TiMoCu (F-43m) was studied in EAM (force field), where its volume per atom equals 19.3 Å³ per atom. Ir2Pt2GeSi3 (Pm) was studied in LAK, where its calculated band gap equals 0.00 eV. Within r2SCAN meta-GGA, CoPdSbAs (Pmm2) (+2.4% biaxial strain in the (001) plane) is found to have a volume per atom of 17.3 Å³ per atom. 2H-tungsten diselenide (-1.5% biaxial strain in the (0001) plane) was studied in GW (G0W0@PBE), where its calculated band gap equals 1.19 eV. Experiment gives unstrained WSe2 (P63/mmc) a band gap of 1.2 eV (indirect). altaite (lead telluride) (+1% biaxial strain in the (001) plane) was studied in GW (G0W0@PBEsol), where its calculated band gap equals 1.08 eV. When unstrained PbTe (cubic, Fm-3m) is measured, the band gap is 0.29 eV (300 K). Within DFT (PBEsol), BaCaZr2O6 (Cmmm) is found to have an electron band mass of 0.51 m_0. PbCaZr2O6 (P4/mmm) was studied in SevenNet-l3i5 (machine-learned potential), where its volume per atom equals 14.7 Å³ per atom. Ca3La3Sn2 (Pmmm) (-4.5% biaxial strain in the (001) plane, other dimensions held) was studied in DFT (PBEsol), where its ⟨d_NN⟩ equals 3.334 Å, its shortest La nearest-neighbour distance equals 3.333 Å and its maximum distance from La to its first-shell neighbors equals 3.516 Å.